{"formula": "amorphous SiO2 with 4.1 Si-CH3 groups/nm²", "case": "F atom (bonded to Si of the surface) of reacted hexafluorobutadiene (split into C5H3F5 (with CH3 from the slab, with no bond to the surface) and F (on Si)), adsorbed at an areal density of 0.69/nm²", "xc": "r2SCAN ΔSCF on r2SCAN+rVV10 geometries", "remark": "its lab check passed, but had no case like this; one small patch, and a learned potential made the glass; other products may be lower", "F 1s core-level binding energy (CLBE, from the surface's pre-adsorption vacuum level, aligned to one measured peak) [eV]": 692.35}
{"formula": "H–Si(100)(2×1) with one Si–H bond per dimer atom", "case": "F atom (in FN; bonded to N) of reacted NF3 (split into FN (on Si) and 2 × F (on Si)), adsorbed at an areal density of 0.85/nm²", "xc": "r2SCAN ΔSCF on r2SCAN+rVV10 geometries", "remark": "other products may be lower; less sure, as electrons probably drifted into a level that the hole pulls down", "F 1s core-level binding energy (CLBE, from the surface's pre-adsorption vacuum level, aligned to one measured peak) [eV]": 689.71}
{"formula": "amorphous Al2O3 bearing 7.2 fluorine atoms per square nanometer", "case": "F atom (bonded to W; one of 3 alike) of intact adsorbed WF6, adsorbed at an areal density of 0.90/nm²", "xc": "PBEsol ΔSCF on r2SCAN+rVV10 geometries", "remark": "its lab check passed, but had no case like this; one small patch, and a learned potential made the glass; the surface is metastable, as it has a lower form; a bond of the surface opens; less sure, as electrons probably drifted into a level that the hole pulls down", "F 1s core-level binding energy (CLBE, from the surface's pre-adsorption vacuum level, aligned to one measured peak) [eV]": 692.33}
{"formula": "amorphous Si3N4 with 4.3 NH2 and 4.3 NH per nm²", "case": "F atom (in F3Si; bonded to Si; one of 3 alike) of reacted SiF4 (split into F3Si (on N) and F (on Si)), coverage 0.86 per nm²", "xc": "HSE06 ΔSCF on r2SCAN+rVV10 geometries", "remark": "its lab check passed, but had no case like this; one small patch, and a learned potential made the glass; the surface is metastable, as it has a lower form; other products may be lower", "F 1s core-level binding energy (CLBE, from the surface's pre-adsorption vacuum level, aligned to one measured peak) [eV]": 691.16}
{"formula": "a-HfO2 functionalized with OH at 6.7 groups/nm²", "case": "F atom (bonded to C; one of 3 alike) of intact adsorbed CF3COOH, adsorbed at an areal density of 0.84/nm²", "xc": "HSE06 ΔSCF on r2SCAN+rVV10 geometries", "remark": "its lab check passed, but had no case like this; one small patch, and a learned potential made the glass; at best metastable, as a reacted form is lower; a bond of the surface opens", "F 1s core-level binding energy (CLBE, from the surface's pre-adsorption vacuum level, aligned to one measured peak) [eV]": 692.60}
{"formula": "clean (0001) surface of ruthenium", "case": "F atom (in F3W; bonded to W, and to Ru of the surface; one of 2 alike) of the adsorbed product of the step WF4* → WF3* + F* (earlier: WF6 dissociates at its bond to F, then the fragment gives F to the face), adsorbed at an areal density of 0.99/nm²", "xc": "r2SCAN ΔSCF on r2SCAN+rVV10 geometries", "remark": "its lab check passed, but had no case like this; the product may have lower forms", "F 1s core-level binding energy relative to EF (calibrated against one experimental peak) [eV]": 684.11}